K3Ta(O2)4 (I-42m, No. 121)
functional: hybrid DFT (HSE06)
calculated energy band gap: 5.46 eV

SiTeS (P-1)
functional: r2SCAN+rVV10
calculated density: 3.48 g/cc
cohesive energy: 3.84 eV atom⁻¹

Ca3PtSn3 (C2/m)
functional: r2SCAN+rVV10
total magnetic moment per atom: 0.00 Bohr magnetons per atom

CsCo3O6 (Cmcm, No. 63)
functional: DFT (r2SCAN)
total magnetic moment per atom: 0.00 Bohr magnetons per atom

β-As2Te3, interstitial P (P(i))
functional: the study of a defect in DD-RSH-CAM (with r2SCAN+rVV10's lattice and size correction)
donor level below the CBM (DD-RSH-CAM): 0.15 eV
E_A − E_VBM of the defect (DD-RSH-CAM): 0.22 eV
distance of the deepest charge transition level from the closer band edge, calculated with DD-RSH-CAM: 0.15 eV

MnPd3Pt4 (I4/mmm, No. 139)
functional: DFT (r2SCAN)
bulk elastic modulus: 212 GPa

rhombohedral perovskite LaCuO3
functional: r2SCAN+rVV10
total magnetic moment per atom: 0.00 Bohr magnetons per atom

ZnBe3Te4 (I-42m, No. 121)
functional: hybrid DFT (HSE06)
calculated energy band gap: 2.75 eV

LiInO2 (I41/amd)
functional: G₀W₀@r2SCAN
calculated smallest vertical QP gap minus fundamental QP gap (G₀W₀ without e–h interaction): 0.65 eV

Mn6Rh5Ga (Cmmm, No. 65)
functional: DFT (r2SCAN)
shear modulus: 89 GPa
Young's modulus E: 226 GPa

RaCaTi2O6 (P4/mmm)
functional: hybrid DFT (HSE06)
calculated direct gap E_g^dir: 3.48 eV
calculated density: 6.22 g/cc
energy above the convex hull of competing phases: 54 meV per atom

TaNb2B4 (Immm), (017) surface
functional: DFT (r2SCAN)
E_surf: 3.08 J/m²